Computed values

RuZr35 (No. 187)
functional: r2SCAN
density: 6.57 g/cm³
energy above competing phases: 71 meV/atom
cohesive energy: 5.68 eV/atom
states at Fermi level: 0.99 per eV per atom